DFT results

We ran LDA on a neutral H interstitial in InAl2Sb3 (space group I-4m2, no. 119) (30 atoms per supercell) (remark: doubtful: the moment doesn't fit the electron count, so bands are partly filled on this k-mesh) and found that its net spin moment of the cell is 0.843 μB and its largest spin moment on one atom is 0.347 μB. We ran PBEsol on a (010)-oriented surface of Hf2TiC3 (space group Cmmm, no. 65) (6.8-Å-thick slab) and found that its work function is 4.26 eV. We ran PBE+D3(BJ) on a P-for-S substitution (site 2 of 3) in ordered Mg0.2Hg0.8S (space group I-4m2, no. 119) (dopant: P, 10%) and found that its theoretical gap between filled and empty levels is 0.000 eV. We ran PBE on PbHg2Zn3Se6 (space group Cm, no. 8) and found that its formation energy is -0.46 eV per atom.